Simulation summary

Within r2SCAN, Ta3Pt5 (space group P4/mmm, #123) is found to have a density of states at the Fermi level with spin-orbit coupling of 0.53 per eV per atom and a cohesive energy including spin-orbit coupling of 6.75 eV atom⁻¹.
RbNa2Cu3As2 (space group R-3m) was studied in r2SCAN, where its density-of-states mass of conduction electrons equals 0.29 m₀, its conduction-band effective DOS at 300 K equals 3.9e+18 cm^-3, its energy distance from the lowest conduction band to the next equals 1.26 eV, its mh equals 0.50 m₀, its hole DOS mass mdh equals 0.91 m₀ and its NV (300 K) equals 2.2e+19 cm^-3.